Calculated properties

PbHf$_2$SiO$_8$ (P3m1)
functional: HSE06@PBE
calculated band gap: 3.1 eV

ordered GeSe$_{0.5}$Te$_{0.5}$ (Pmn2$_1$)
functional: rev-vdW-DF2
calculated band gap: 0.2 eV

Co$_3$Ni$_4$Cu$_3$ (P3m1), -2% biaxial strain in the (0001) plane
functional: DFT-r2SCAN
strain normal to the (0001) plane: 1.162 %

HgPbO$_3$ (R32), -1% biaxial strain in the (0001) plane
functional: PET-OMAD-S (machine-learned potential)
volume: 14 Å³ per atom